DFT results

Formula & Space group & Case & Functional & Theoretical band gap E_g [eV] \\
\hline
Co2NiTe6 & P-31m & sheet, 2 layers & HSE06 & 0.00 \\